Computed values

Compound & Space group & System & Theory & Remark & Result \\
\hline
BaGeAs2 & P3m1 & on the lattice of PbGeAs2 & r2SCAN+D3(BJ) & - & density of states within about 0.2 eV of the Fermi energy 0.711 states/eV per atom; average band velocity magnitude at E$_{F}$ 2.550 10⁵ m/s \\
TaWS$_{3}$Se & - & 2D slab & DFT-PBE & doubtful & work function Φ 5.63 eV \\
CuAl2 & I4/mmm & on the lattice of RuAl2 & DFT-PBEsol & - & density of states within about 0.2 eV of the Fermi energy 0.417 states/eV per atom; average band velocity magnitude at E$_{F}$ 10.28 10⁵ m/s \\
calcite-type manganese carbonate & - & +3% shear deformation between [0001] and [11-20] & DFT (LDA) & not the ground state & total magnetic moment per atom 1.00 Bohr magnetons per atom \\